Calculated properties

Compound & System & Theory & Remark & Result \\
\hline
SiOCH, modeled as methylated amorphous SiO2 with 2.8 Si-CH3 and 1.4 OH per nm² & inhibitor layer of HCOOH (bound by HCOOH + OH* → CHO2* + H2O), 1.45 nm² slab cell, inhibitor loading 0.7 molecules/nm² & r2SCAN+rVV10 & one patch of a glass that a learned potential made; the slab may have a lower form & A_vdW/A_surface, with A_vdW the area covered by the molecules' van der Waals spheres 0.10; largest gap diameter 12.4 angstrom; mean h_top of the molecules, measured from the surface 1.1 angstrom \\
oxygen vacancy in 2:3:1 amorphous In-Ga-Zn oxide (In:Ga:Zn cation ratio) & averaged over sites, E_F = CBM, ½O2 reference & HISS & a learned potential made the glass; not checked against measurements; some of its traps are shallow in r2SCAN, and may ionise in a larger cell & formation energy in charge state 0 3.88 eV \\